Calculations on rhombohedral Al<sub>7</sub>P<sub>5</sub>Sb<sub>2</sub> (R3m) with HSE06 yield a theoretical minimum direct band gap of 1.433 eV.